GeSiO4 (C2) (-0.5% uniaxial strain along [001]) was studied in PBE+D3(BJ), where its average electron effective mass equals 0.65 m0.
Within DFT-PBE, beta-B2HfO5 (sheared by +6.75% between the [001] and [010] axes) (remark: doubtful) is found to have an average electron effective mass of 2.20 m0.
Na6Cl5Br (Cmmm) was studied in rev-vdW-DF2, where its average electron effective mass equals 0.38 m0.
Within DFT-PBE, BaAl2TiO6 (R32) is found to have an average electron effective mass of 1.00 m0.
Within DFT-PBEsol, BaSc2ZrO6 (P21/c) is found to have an average electron effective mass of 1.04 m0.
WCrO6 (Amm2) was studied in rev-vdW-DF2, where its average electron effective mass equals 0.54 m0.
Within PBE+D3(BJ), W3MoSe8 (P-6m2) is found to have an average electron effective mass of 0.50 m0.
Within RPBE, SiSe2 (I-42d) (remark: doubtful) is found to have an average electron effective mass of 0.62 m0.
ZrSi5N8 (I-4) was studied in DFT (LDA), where its average electron effective mass equals 0.99 m0.
Within PBE+D3(BJ), HfSSe (P3m1) is found to have an average electron effective mass of 0.50 m0.
CaSrHf2O6 (P4/mmm) was studied in mBJ, where its average electron effective mass equals 0.62 m0.
Within revPBE+D3(BJ), CdZn2S3 (P3m1) (-3.6% axial strain in the [1-100] direction) is found to have an average electron effective mass of 0.17 m0.